First-principles data

crystal, system, theory, remark, "Cl 2p3/2 binding energy (referenced to the vacuum level of the adsorbate-free surface, calibrated to one measured line) [eV]"
amorphous HfO2 with a surface OH density of 6.7 nm⁻², "Cl atom (bonded to Mo) of intact adsorbed MoO2Cl2, θ = 0.84 nm⁻²", PBEsol ΔSCF on r²SCAN+rVV10 geometries, "its lab check passed, but had no case like this; one small patch, and a learned potential made the glass", 203.59
"bare, unpassivated amorphous Al2O3", "Cl atom (in Cl3Ti; bonded to Ti, and to Al of the surface) of reacted TiCl4 (split into Cl3Ti (on Al and O) and Cl (on Al)), θ = 0.90 nm⁻²", r²SCAN ΔSCF on r²SCAN+rVV10 geometries, "its lab check passed, but had no case like this; one small patch, and a learned potential made the glass; other products may be lower", 205.85